DFT results

r²SCAN+rVV10 run on Th2AsN2 (space group I4/mmm), at 2 GPa finished: volume = 20.1 Å³/atom
DFT-PBEsol run on wurtzite GaN (space group P63mc) finished: calculated smallest direct gap = 1.900 eV [experimental value: band gap = 3.39 eV (2H, direct)]
PBE+D3(BJ) run on 1T-PtSe2 (space group P-3m1), -1.5% (0001) biaxial strain finished: lattice constant a = 3.715 Å, lattice constant c = 4.923 Å, density = 9.963 g/cm³, mean distance to the nearest neighbour = 2.515 Å, shortest distance from Se to its first shell of neighbours = 2.515 Å, longest distance from Se to its first shell of neighbours = 2.515 Å [experimental value: unstrained PtSe2 (CdI2 type, P-3m1): a = 3.732, c = 5.072 Å; unstrained PtSe2 (P-3m1): density = 9.53 g/cm³]
DFT (LDA) run on LaN2Y (space group R-3m) (remark: doubtful: it includes the strain energy of another functional's geometry) finished: energy relative to the C2/m order = -12.34 meV/atom
DFT-PBEsol run on ClIRb2 (space group R-3m) (remark: without LO-TO splitting) finished: highest zone-center phonon = 112 cm-1
PET-OMat-S (machine-learned potential) run on PbSi3C2Ge2 (space group Pm) finished: lowest optical phonon at the zone centre (negative if imaginary) = 32.39 cm⁻¹
hybrid DFT (HSE06) run on PbCdS2 (space group P3m1), at 1 GPa finished: calculated smallest direct gap = 2.590 eV
DFT-PBEsol run on CrNaSe2 (space group R-3m) finished: largest spin moment on one atom = 2.793 μB [experimental value: ordered moment = 2.36 μB (for Cr, powder neutron diffraction)]
DFT-PBE run on C3Nb2Ta (space group Immm), -1.2% (100) biaxial strain finished: volume = 11.1 Å³/atom
PET-OMat-S (machine-learned potential) run on Cu7Mo3Ti3 (space group R3m) finished: elastic constant C44 = 58.71 GPa, Poisson's ratio (Hill average) = 0.369, longitudinal speed of sound in a polycrystal = 5.199 km/s, transverse speed of sound in a polycrystal = 2.368 km/s, elastic Debye temperature = 331.9 K
PET-OMat-S (machine-learned potential) run on Al5As2P3 (space group R3m) finished: elastic Debye temperature = 461.1 K
AM05 run on Ag3Co3Sn2 (space group P4mm) (remark: doubtful: it includes the strain energy of another functional's geometry) finished: formation energy = 0.11 eV/atom